When monoclinic Ti5Ga (space group P2/m) is calculated with r2SCAN, the average DOS within approximately ±0.4 eV of the Fermi level is 1.181 states/eV per atom.

When O_N (site 1 of 2) in hexagonal Ti4InN3 (space group P6_3/mmc) (16.7% O doping) is calculated with HSE06, the calculated gap between the highest occupied and lowest unoccupied levels is 0.000 eV.

When tetragonal TaCuGe2 (space group P4/nmm) is calculated with SG4, the average DOS within approximately ±0.4 eV of the Fermi level is 0.274 states/eV per atom.

We ran HSE06 on orthorhombic Ga7AlAs8 (space group Fmm2) and found that its calculated max. energy gap near EF is 1.543 eV and its calculated gap between the highest occupied and lowest unoccupied levels is 1.543 eV.

When Ag_In (site 1 of 2) in tetragonal Au4In3Sb (space group I4/mmm) (1 in every 12 substituted) is calculated with r2SCAN+SOC, the substitutional energy is 0.79 eV.

We ran HSE06 on a hexagonal Hf2TiAl3(10-10) slab (space group P6_3/mmc) (4.6 Å thick film) and found that its average DOS within approximately ±0.2 eV of the Fermi level is 0.786 states/eV per atom.

We ran PBEsol+DMFT on tetragonal FePt4Pd4 (space group I4/mmm) and found that its largest local d moment surviving at long times in the paramagnet is 2.964 μ_B and its largest instantaneous d-shell magnetic moment is 3.094 μ_B.

When an orthorhombic IrNiGe2(010) slab (space group Pmc2_1) (11.9 Å thick film) is calculated with PET-OMat-S (machine-learned potential), the specific surface energy is 2.08 J/m^2.

When neutral V_I in monoclinic KICl2 (space group C2/c) (32-atom supercell, elemental reference states) is calculated with WC (remark: doubtful: it includes the strain energy of another functional's geometry), the formation energy is 1.71 eV.

When Ti_Y (site 2 of 2) in monoclinic La3Y2ScO9 (space group Cm) (1 in every 4 substituted) is calculated with HSE06, the calculated max. energy gap near EF is 2.951 eV, the calculated gap between the highest occupied and lowest unoccupied levels is 1.931 eV, the total spin moment per cell is 1 μ_B and the largest atomic spin magnetic moment is 0.641 μ_B.

When the (311) surface of Au (space group Im-3m) (12.2 Å film) is calculated with LDA (remark: doubtful: it includes the strain energy of another functional's geometry), the specific surface energy is 1.09 J/m^2. As measured, Au (Fm-3m) has a mean surface energy of 1.35 J/m² (solid-vapor interface).

We ran r2SCAN on the (0001) surface of Ti2Pd2Sn (space group R-3m) (14.2 Å film) and found that its vacuum work function is 3.76 eV.